a (100)-oriented ordered Cs<sub>0.5</sub>Rb<sub>0.5</sub>BiS<sub>2</sub> surface in C2, No. 5 (7.8 Å thick film) was studied in PBEsol, where its ionization potential (IP) equals 4.24 eV.
The (010) surface of ScBiSe3 in P21/m (7.9 Å film) was studied in TASK, where its ionization potential (IP) equals 5.84 eV.
Within BEEF-vdW, a (001)-oriented NiSiO<sub>3</sub> surface in C2/c, No. 15 (9.7 Å thick film) (remark: doubtful: the cells may differ in a second way, such as a distortion that only some of them made, so their differences needn't come from the stated change) is found to have an ionization potential (IP) of 6.47 eV.
a (11-20)-oriented ordered Hg<sub>0.5</sub>Zn<sub>0.5</sub>S<sub>0.75</sub>Te<sub>0.25</sub> surface in P3m1, No. 156 (6.1 Å thick film) was studied in r²SCAN+D4, where its ionization potential (IP) equals 5.71 eV.
a (110)-oriented ordered Sr<sub>0.8</sub>Ca<sub>0.2</sub>O surface in I4/m, No. 87 (22.6 Å thick film) was studied in HSE06, where its ionization potential (IP) equals 4.20 eV.
Within HSE06, a (100)-oriented ordered Si<sub>0.5</sub>Sn<sub>0.5</sub> surface in Pmna, No. 53 (8.3-Å-thick slab passivated with hydrogen) is found to have an ionization potential (IP) of 4.87 eV.
The (11-20) surface of B2PSb in R3m (6.9 Å film) was studied in LDA, where its ionization potential (IP) equals 5.29 eV.
Within HSE06, a (001)-oriented AgNiO<sub>2</sub> surface in C2/c, No. 15 (7.4 Å thick film) is found to have an ionization potential (IP) of 6.06 eV.
Within sX-LDA, a (100)-oriented ordered BeHg<sub>0.5</sub>Zn<sub>1.5</sub>S<sub>3</sub> surface in C2, No. 5 (16.7 Å thick film) is found to have an ionization potential (IP) of 6.67 eV.
a (100)-oriented Rb<sub>5</sub>Au<sub>3</sub>O<sub>2</sub> surface in Pbam, No. 55 (11.0 Å thick film) was studied in r2SCAN, where its ionization potential (IP) equals 2.64 eV.
Within HSE06, a (110)-oriented ordered Ga<sub>0.5</sub>Al<sub>0.5</sub>Sb surface in I-42d, No. 122 (17.4 Å thick film) is found to have an ionization potential (IP) of 5.03 eV.
a (100)-oriented ordered RbCl<sub>0.2</sub>I<sub>0.8</sub> surface in Immm, No. 71 (10.0 Å thick film) was studied in WC, where its ionization potential (IP) equals 4.97 eV.